Simulation summary

crystal, space group, method, result
Gd2VZnAs2O2, P-4m2, DFT (r2SCAN), quadrupole coupling size (V) 0.689 MHz; highest NQR line (V) 0.148 MHz; field gradient Vzz (Zn) 2.45 ×10²¹ V/m²; field gradient's asymmetry (Zn) 0.20; quadrupole coupling size (Zn) 7.22 MHz; highest NQR line (Zn) 2.15 MHz
BaCu2P2, I4/mmm, DFT (r2SCAN), quadrupole coupling size (Cu) 3.30 MHz; highest NQR line (Cu) 1.65 MHz; field gradient Vzz (P) 10.7 ×10²¹ V/m²; field gradient's asymmetry (P) 0.00
EuCr2As2 (europium chromium arsenide), "I4/mmm, tetragonal", DFT (r2SCAN), quadrupole coupling size (Cr) 7.84 MHz; highest NQR line (Cr) 3.96 MHz; field gradient Vzz (As) 8.36 ×10²¹ V/m²; field gradient's asymmetry (As) 0.28; quadrupole coupling size (As) 62.8 MHz; highest NQR line (As) 31.8 MHz
ordered NbGe0.5Si0.5Sb, "P-4m2, tetragonal", DFT (r2SCAN), quadrupole coupling size (Sb) 86.6 MHz; highest NQR line (Sb) 26.0 MHz
Li2Ba2CeSe5 (lithium barium cerium selenide), "C2/m, monoclinic", r2SCAN+rVV10, quadrupole coupling size (Ba) 40.7 MHz; highest NQR line (Ba) 20.6 MHz; field gradient Vzz (Ce) -9.77 ×10²¹ V/m²; field gradient's asymmetry (Ce) 0.87
Zr5TiIn3, P63/mcm, DFT (r2SCAN), quadrupole coupling size (In) 96.8 MHz; highest NQR line (In) 16.1 MHz
Li4AlTcO6 (lithium aluminum technetium oxide), "C2, monoclinic", DFT (r2SCAN), quadrupole coupling size (Tc) 34.4 MHz; highest NQR line (Tc) 5.64 MHz
KLiTlBr3 (potassium lithium thallium bromide), "P2_1/m, monoclinic", r2SCAN+rVV10, quadrupole coupling size (Li) 0.046 MHz; highest NQR line (Li) 0.026 MHz; field gradient Vzz (Tl) -5.38 ×10²¹ V/m²; field gradient's asymmetry (Tl) 0.83
ordered TlIn0.5Al0.5Se2, "C2, monoclinic", r2SCAN+rVV10, quadrupole coupling size (Al) 6.71 MHz; highest NQR line (Al) 2.00 MHz
K2HfCl2F4, "C2/m, monoclinic", DFT (r2SCAN), quadrupole coupling size (Hf) 3324 MHz; highest NQR line (Hf) 703 MHz; field gradient Vzz (Cl) 6.88 ×10²¹ V/m²; field gradient's asymmetry (Cl) 0.06; quadrupole coupling size (Cl) 13.6 MHz; highest NQR line (Cl) 6.80 MHz
Sc-Zr-Co-In compound Sc2Zr2Co2In5, "P2/m, monoclinic", DFT (r2SCAN), quadrupole coupling size (Zr) 20.4 MHz; highest NQR line (Zr) 5.57 MHz; field gradient Vzz (Co) 6.74 ×10²¹ V/m²; field gradient's asymmetry (Co) 0.69; quadrupole coupling size (Co) 68.4 MHz; highest NQR line (Co) 13.9 MHz
CaLaTeSe, "R3m, rhombohedral", r2SCAN+rVV10, quadrupole coupling size (La) 4.15 MHz; highest NQR line (La) 0.889 MHz; field gradient Vzz (Te) 3.25 ×10²¹ V/m²; field gradient's asymmetry (Te) 0.00; field gradient Vzz (Se) -1.32 ×10²¹ V/m²; field gradient's asymmetry (Se) 0.00